SrZn₃(11-20) slab (space group R-3m, #166), 4.3 Å film by hybrid DFT (HSE06) => WF 3.29 eV
Mg₂Zn₃Al₂(100) slab (space group C2/m, #12), 9.1 Å film by hybrid DFT (HSE06) => WF 3.87 eV
Sr₂Au₄ZnSi₃ (space group C222, #21), Al at the Si position (AlSi) (5-fold site), 1 in 9 by DFT (PBEsol) => substitution energy -0.22 eV
SrRh₂Ga₂ (space group Cmme, #67), Si at the Ga position (SiGa) (4-fold site), 1 in 12 by hybrid DFT (HSE06) => substitution energy -0.26 eV